* Pbcn Hf0.5Zr0.5O2 (010) slab in vacuum (6 cation layers), Miller indices referred to a 4.9 × 5.7 × 5.2 Å cell, alternating Hf and Zr planes, 2 H2O adsorbed per 26 Å² cell on each surface: PBEsol on r²SCAN+rVV10 geometries (remark: not checked against measurements; it may have no barrier to the lower form; only metastable) energy above the monoclinic bulk (space group P21/c), with H2O referenced to the free molecule at 0 K 95.9 meV per cation
* unsupported (101) nanosheet comprising 5 cationic layers of t-ZrO2 (P42/nmc), hkl in the 3.6 × 3.6 × 5.2 Å cell setting, 6 H2O/45 Å² adsorbed on each face: r²SCAN+rVV10 (remark: not checked against measurements) energy above the monoclinic bulk (space group P21/c), with H2O referenced to the free molecule at 0 K -184.7 meV per cation, ΔE_bulk of the parent phase relative to the m-phase (P21/c) 60.9 meV per cation